monoclinic sodium hexafluoronickelate(III) (Na3NiF6) (space group P21/c) by r2SCAN -> enthalpy of formation -2.63 eV atom⁻¹
tetragonal Hf-Zn compound HfZn3 (001) (space group I4/mmm) by r2SCAN -> specific surface energy 1.59 J m-2
orthorhombic barium zinc oxide BaZn4O5 (space group Cmc21) by r2SCAN -> volume per atom 13.7 Å3/atom
Co3Rh2Pt (space group Cmcm) by r2SCAN -> ρ_calc 12.39 g/cm^3, atomisation energy per atom 5.14 eV atom⁻¹, density of states at the Fermi level 0.857 per eV per atom